Computed values

Compound	Symmetry	System	Theory	Calculated band gap [eV]
CsRb2At3	P-3m1	(0001)-plane biaxial strain: +0.5%	DFT (LDA)	2.95